Simulation summary

Calculations on a free-standing (101) film of 8 cation layers cut from polar orthorhombic (Pca21) HfO2 (polar axis c, with 2 × (F⁻ added on the positive face and O replaced by F on the negative face) per 36 Å² cell) with r2SCAN+rVV10 (remark: not checked against measurements; it may have no barrier to the lower form; only metastable) yield a cation interlayer relaxation Δd_7,8 vs. bulk (counted from the P+ surface) of -12.7 %.